{"formula": "amorphous phase of InGaZnO4 (3 K/ps quench)", "case": "O atom (bonded to 3 In and 1 Ga; 3.32 Å from the defect) at an O vacancy (charge +2; the missing O was bonded to 3 In; nearest metals In at 1.9 Å, In at 2.3 Å, In at 2.3 Å, Ga at 3.0 Å and Ga at 3.5 Å)", "xc": "HSE06 on r2SCAN geometries", "remark": "such values missed their lab check; a learned potential made the glass", "¹⁷O quadrupolar coupling constant C_Q [MHz]": 2.77}